Computed values

SnGe5(010) surface (Imm2), film thickness: 12.4 Å, termination: H | GGA-PBEsol | ionization potential 4.18 eV
Co2VTiSi2(100) surface (Pmn21), 7.2 Å slab | r²SCAN | N(E) within ~0.2 eV of EF 0.945 states/eV per atom
rhombohedral Sb (R-3m), (0001) surface, 11.0 Å film | CHGNet 0.3.0 (machine-learned potential) | specific surface energy 0.17 J/m^2
Si2C (Fd-3m) | GGA-PBEsol (remark: doubtful) | N(E) within ~0.4 eV of EF 0.294 states/eV per atom
SnTiSe4 (C2/m), 2D form, 1 ML | LDA | workfunction 5.99 eV
Bi2Ag2K3Cs (Pm) | SevenNet-0 (machine-learned potential) | speed of sound (shear waves, polycrystal) 1.109 km s⁻¹ | θD^el 108.7 K
RuWO4(100) surface (Cmmm), 3.4 Å slab | PW91 | N(E) within ~0.2 eV of EF 1.028 states/eV per atom
In4Sb3As (P-43m) | PET-OMat-S (machine-learned potential) | atomic volume 34.8 Å³/atom
Zn2STe (R3m), neutral Te vacancy, 28-atom cell | PBE+D4 | computed largest energy gap near the Fermi level 0.995 eV | computed energy gap between occupied and unoccupied states 0.995 eV; vs observed: undoped ZnS0.5Te0.5 (alloy): band gap = 2.36 eV
Ga2PAs(100) surface (Pmn21), 7.9 Å slab | PBE+D3(BJ) | EA 3.65 eV
AlIn3N4 (Pm), Ge substitutional on Al, site fraction 1/4 | rev-vdW-DF2 | computed energy gap between occupied and unoccupied states 0.000 eV
PtPdS2 (P2/m) | MACE-MPA-0 (machine-learned potential) | bulk modulus B0 110 GPa
PtTaHfSe6 (Cm) | LDA (remark: doubtful: it includes the strain energy of another functional's geometry) | enthalpy of formation -0.76 eV per atom
rutile-type ZrO2(001) surface (P42/mnm), 8.1 Å slab | GGA-PBE | ionization potential 4.94 eV
Y3LiS3Te2 (P-62m) | GGA-PBEsol | directional harmonic mean hole mass ⟨1/mh*⟩⁻¹ 0.598 m_0 | stiffness matrix element C11 48.49 GPa | stiffness matrix element C12 40.84 GPa | stiffness matrix element C13 18.68 GPa | stiffness matrix element C33 46.41 GPa | stiffness matrix element C44 -2.36 GPa
A15 Nb3Ge, W substitutional on Nb, site fraction 1/24 | GGA-PBE | substitution energy 0.37 eV
RuO2 (Pa-3) | SevenNet-0 (machine-learned potential) | enthalpy of formation -0.96 eV per atom; vs observed: RuO2 (P42/mnm): formation enthalpy = -72.8 kcal/mol (298 K)
HfZrTiNi3Sn3 (Cm) | GGA-PBE | ρ 8.387 g cm⁻³ | average distance from each atom to its closest neighbor 2.596 angstrom | cell length a 14.24 angstrom | length of lattice vector b 4.296 angstrom | lattice parameter c 6.081 angstrom | conventional-cell β 115.3 °
Mo2Si3C5 (Imm2) | PET-MAD-S 1.6 (machine-learned potential) | enthalpy of formation 0.23 eV per atom
SnGe7 (R3m), Ga substituting for Sn, 1 in 4 | GGA-PBEsol | substitution energy -0.22 eV
Zn2CdO3 (Cm) | GGA-PBEsol | computed energy gap between occupied and unoccupied states 0.157 eV | computed largest energy gap near the Fermi level 0.281 eV
TaNO (C2/m) | vdW-DF-cx (remark: doubtful) | average electron effective mass 1.16 m_0
AlB2 (P6/mmm), Hg substitutional on Al, site fraction 1/8 | GGA-PBEsol | cell length a 3.033 angstrom | lattice parameter c 3.360 angstrom | mean dopant-site bond length (CN = 12) 2.516 angstrom | relative change in mean atomic volume 5.327 %
ZrHf2S4Se2 (C2/m) | PBE+D3(BJ) | bulk modulus B0 38 GPa
BP (P63/mmc), 2D form, 1 ML | LDA | ionization potential 5.46 eV
CdSiAs2(11-20) surface (R3m), 6.1 Å slab | PBE+D3(BJ) | workfunction 4.89 eV
MoTa (R-3m), neutral Mo-on-Ta antisite defect (next to 2 Mo and 6 Ta), supercell size: 32 atoms | r²SCAN+rVV10 | N(E) within ~0.4 eV of EF 0.716 states/eV per atom
Mo2SSe3 (P2/m), sheet, 2 layers | LDA | ionization potential 5.14 eV
Ga6P3As2Sb (P3m1) | GGA-PBE | computed energy gap between occupied and unoccupied states 0.000 eV
NbSiC2 (P3m1), vanadium substitutional on Nb (site 2 of 3), site fraction 1/9 | GGA-PBE | N(E) within ~0.4 eV of EF 0.371 states/eV per atom
Ti3HfN4 (Pmmm), neutral N-site vacancy (site 2 of 3), relative to the pure elements, supercell of 32 atoms | GGA-PBEsol | defect formation energy 3.04 eV
Al2Ru(110) surface (I4/mmm), 8.9 Å slab | r²SCAN | average distance from each atom to its closest neighbor 2.549 angstrom | extent of the slab's atomic coordinates along the surface normal 6.681 angstrom | minimum distance between any two atoms 2.513 angstrom